Formula	Case	Functional	Remark	Standard deviation σ of the entire electron paramagnetic resonance spectrum due to indium, gallium and hydrogen hyperfine splittings, mean of 5 sites [mT]	Total In, Ga and H hyperfine broadening of the ESR signal (1σ), lowest of 5 sites [mT]	Maximum standard deviation of the full EPR spectrum due to In, Ga and H hyperfine coupling among 5 sites [mT]	1σ dispersion across 5 sites of the root-mean-square width of the complete electron paramagnetic resonance spectrum from In, Ga and H hyperfine couplings [mT]
amorphous indium gallium oxide with an atomic In:Ga ratio of 1:5	interstitial H (charge 0; with a neutral H atom or a hole on O)	LAK on r2SCAN geometries	not checked against measurements; a learned potential made the glass; such forms are almost never the stable ones; most sites aren't minima in HSE06	23.2	21.5	24.8	1.4